First-principles data

## CHNH2* dissociation into NH2* and CH* on W(110)
r²SCAN+rVV10//rev-vdW-DF2 results
remark: the same calculation in rev-vdW-DF2 missed its lab check
transition-state energy relative to the adsorbed reactant: 0.49 eV

## amorphous SiO2 surface bearing 4.1 OH groups per nm², H2 adsorbed on a full inhibitor layer of pivalic acid (bound by tBuCOOH + OH* → C5H9O2* + H2O; 2.8 per nm²), 1.45 nm² cell
r²SCAN+rVV10 results
remark: one patch of a glass that a learned potential made; the slab has a lower form
adsorption-induced change in cell dipole moment, positive with the positive end outward: -0.01 e Å
zero-point correction to the adsorption energy, ΔE_ZPE: 0.05 eV
entropy of adsorption in the harmonic approximation at 250 °C and 1 bar: -70 J/(mol K)